| formula | symmetry | system | method | remark | result |
|---|---|---|---|---|---|
| ZrN (zirconium(III) nitride) | Fm-3m | Ar interstitial defect, lowest-energy site, kick-out configuration with Ar on the N site, Ar coordinated by 4 N and 6 Zr, host N displaced from lattice sites, Ar referenced to Ar gas | r2SCAN+rVV10 on rescaled r2SCAN geometries | not checked against measurements; the small cell strains the interstitial, raising its energy | energy of solution ΔE_sol (ZPE not included) 12.51 eV; solution energy including r2SCAN zero-point energy 12.56 eV |
| 4H-carborundum | P6_3mc | Al-F pair (Al_{Si}–F_{C}), 4H polytype, charge 0, on the C site with 4 Si at 1.89 Å and the Si site with 4 C at 1.89 to 1.90 Å, atom: Al with 1 F at 1.85 Å and 3 C at 1.93 to 1.95 Å, part of the defect | r2SCAN ΔSCF | such values missed their lab check, which had only other elements | Al 2p BE shift referenced to the aluminum-on-silicon defect with charge -1 1.47 eV; Al 2p initial-state CLS vs. Al_Si (q = -1) 1.36 eV; core-hole screening contribution to the Al 2p binding-energy shift with respect to substitutional Al_Si with charge -1 0.11 eV |
| amorphous In-Ga-Zn oxide (In:Ga:Zn = 1:3:6) | - | In atom (neighbours O at 2.02, 2.11, 2.19 and 2.22 Å; H at 1.86 Å; nearest metal Zn at 2.85 Å; 1.86 Å from the defect) at an O vacancy holding one H (charge 0; as H on metal; the missing O was bonded to 1 In, 1 Ga and 1 Zn; nearest metals Ga at 2.1 Å, Zn at 2.2 Å, In at 2.2 Å, Zn at 3.3 Å and Zn at 3.5 Å) | LAK on r2SCAN geometries | not checked against measurements; a learned potential made the glass; it may ionize in a larger cell; the isotropic part lacks core polarization; this form is never the stable one in HSE06 | ¹¹⁵In isotropic hyperfine coupling constant 183 MHz; weakest principal hyperfine coupling to the indium-115 nucleus 173 MHz; intermediate-magnitude principal value of the ¹¹⁵In hyperfine tensor 174 MHz; ¹¹⁵In hyperfine interaction along the principal axis of strongest coupling 200 MHz |
| Ge(111) with every top Ge atom bearing a single H | - | etch step (*Ge)2GeI2 + I(g) → (*Ge)GeI3 + *Ge• (I• breaking the Ge-Ge back bond; once the site has reacted with 1 HI), periodic surface cell, 1.25 nm² in area | rev-vdW-DF2//r2SCAN+rVV10 | r2SCAN+rVV10 missed its lab check on barriers; its electronic state is in doubt; semilocal DFT tends to lower or remove radicals' barriers; without the halogen atom's spin-orbit coupling | relative energy of the transition state, with the separated reactants as zero -0.56 eV |
| Ru(cyclo[CH2CHCHCHCHCH]) adsorbed on Ru/Si-terminated CsCl-type RuSi(110) precovered with 14.4 Si per nm² | - | 0.97 nm² cell | r2SCAN+rVV10//rev-vdW-DF2 | the same calculation in rev-vdW-DF2 missed its lab check on clean surfaces | reaction energy of formation from solid ruthenium, gaseous CH4 and gaseous H2 5.79 eV; change in adsorption energy relative to the clean surface (positive = weaker binding) -1.01 eV |
| β-Si3N4(0001) with NH2 and NH coverages of 6.0 and 6.0 nm⁻² | - | band of the Si-N stretch of NH2 bonded to Si (mixed with the motion of the slab's own bonds; one mode per cell) at the reacting site after the step N-HfCl3* + N2H4 → N-HfCl2(NHNH2)* + HCl (earlier: HfCl4 binds at N-H and loses Cl as HCl), computational cell 1.5 nm² in area | r2SCAN+rVV10 | not checked against measurements; the product may have lower forms | out-of-plane IR intensity per cell 14 km/mol |
| amorphous 2:3:1 indium-gallium-zinc oxide | - | Ga atom (bonded to 4 O; 2.41 Å from the defect) at interstitial H (charge -1; as a hydroxyl; nearest metals Ga at 2.4 Å, Ga at 2.8 Å, Zn at 2.8 Å, In at 2.9 Å and In at 3.1 Å) | HSE06 on r2SCAN geometries | such values missed their lab check; a learned potential made the glass; it may ionize in a larger cell; metals trap two of the electrons, and in HSE06 such forms are almost never as stable as charge +1; includes a lasting rearrangement of the glass | ⁷¹Ga QCC (C_Q) 15.4 MHz |
| extra Co atom in OSG (SiCOH) with a CH3:Si ratio of 1:3 | - | charge state +1, EF at midgap, averaged over the lowest-energy site of each cell | PBEsol on r2SCAN geometries | not checked against measurements; the glass is a bond-switching model | dissolution energy relative to bulk Co 3.68 eV; solution energy relative to a free cobalt atom -2.14 eV |
| reaction Ru(C6H6)(chd)* + O* → Ru(cyclo[CH2CHCHCHCHCH])(C6H6)* + OH* on Ru(10-15) precovered with 5.9 O per nm² | - | 1.69 nm² cell, chd: 1,3-cyclohexadiene | rev-vdW-DF2 | this method missed its lab check on clean surfaces' barriers; the barrier may be far too high, as the path may not begin at the reactant's lowest pose; the layer rearranges into a higher form than its reference, and a lower one may exist; the search may have missed a lower arrangement of the layer; the clean surface's cell may differ in width; it binds differently on the clean surface | change in apparent activation energy relative to the clean surface, both measured from the gas phase 1.31 eV |
| RuO2 (ruthenium oxide) | P4_2/mnm | Cl interstitial defect, ground-state site, kick-out geometry with Cl on the O site, Cl neighbors: 3 Ru and 8 O, matrix O shifted off-lattice, Cl source: HCl, by-product: H2 | r2SCAN+rVV10 on rescaled r2SCAN geometries | not checked against measurements; run without spin, though r2SCAN would give the crystal moments | energy of solution ΔE_sol (ZPE not included) 5.98 eV; solution energy including r2SCAN zero-point energy 6.00 eV |
| amorphous In-Zn oxide (In:Zn = 2:1) | - | O atom (bonded to 4 In; 2.73 Å from the defect) at an O vacancy holding one H (charge -1; as H on metal; the missing O was bonded to 3 In and 1 Zn; nearest metals In at 1.8 Å, In at 2.3 Å, Zn at 2.7 Å, In at 3.7 Å and In at 3.8 Å) | r²SCAN | not checked against measurements; a learned potential made the glass; it may ionize in a larger cell; metals trap two of the electrons, and in HSE06 such forms are almost never as stable as charge +1; without the cell's charged background, about 0.2 eV higher per unit of positive charge; with the core hole its sign may differ | initial-state ΔBE(O 1s) vs. the O mean in the defect-free film 0.76 eV; defect-induced initial-state shift in the O 1s binding energy of the same atom 0.10 eV |
| OH-terminated α-cristobalite SiO2(101), 4.9 single SiOH/nm² | - | reaction O-H* + BCl3 → O-BCl2* + HCl (first ligand exchange), slab model with a 1.63 nm² lateral cell | transition-state theory on ωB97M-V//r2SCAN+rVV10 with a CCSD(T) cluster correction | r2SCAN+rVV10 missed its lab check on barriers; a lower path may exist; other bonds change too | log10 k (s⁻¹) for barrier crossing from the adsorbed state, 300 °C 8.8; log10 k (s⁻¹) for barrier crossing from the adsorbed state, 400 °C 9.3 |
| encounter complex for gas-phase conversion of TaH3I2 and BH3 into TaH4I and BH2I by ligand exchange | - | singlet spin state | PBE0-D3(BJ)//ωB97X-D3(BJ) | not checked against measurements | enthalpy change from the free reactants at 298 K -226.3 kJ/mol |
| attack by H2O2, with retention of its O–O bond, that ruptures the Si–O bond of a SiF3-OSi(OH)3 cluster representing SiO2 in aqueous medium | - | 3 extra explicit H2O, [etchant] = 1 M, associative pathway | r2SCAN-D4/SMD//B3LYP-D4 | this method missed its lab check | overall free-energy barrier ΔG‡ (25 °C, largest climb from the reactants or any earlier minimum) 44.9 kJ/mol; base-10 logarithm of the per-bond Eyring rate in s⁻¹ at 25 °C and an etchant concentration of 1 mol L⁻¹ 4.9 |
| the gas-phase ligand exchange Ir(hfac)(CO)2 + Al(CH3)3 → Ir(CH3)(CO)2 + Al(hfac)(CH3)2 | - | hfac: hexafluoroacetylacetonate | r2SCAN-D4//ωB97X-D3(BJ) | not checked against measurements | 298 K reaction enthalpy -18.3 kJ/mol |
| reaction Al(N(CH3)2)(hfac)* → Al(N(CH3)2)* + hfac* on Al/Cu-terminated θ-CuAl2(101) | - | hfac: hexafluoroacetylacetonate | rev-vdW-DF2 | this method missed its lab check; the surface itself rearranges; a much lower path may exist; DFT didn't follow the whole path | energy barrier for the surface reaction from the adsorbed initial state 1.69 eV |